DFT results

KCuZrF7 (Cmcm)
functional: r2SCAN+U
unsigned quadrupole coupling constant (QCC) of Cu: 118 MHz
Cu NQR frequency ν_NQR (highest line): 63.4 MHz
zz component of the Zr electric-field-gradient tensor in its principal axis system: -8.51 ×10²¹ V/m²
zirconium electric field gradient (EFG) asymmetry parameter: 0.55
unsigned quadrupole coupling constant (QCC) of Zr: 36.2 MHz
Zr NQR frequency ν_NQR (highest line): 10.3 MHz

HfPtZn (P-62m)
functional: DFT (r2SCAN)
unsigned quadrupole coupling constant (QCC) of Zn: 4.66 MHz
Zn NQR frequency ν_NQR (highest line): 1.39 MHz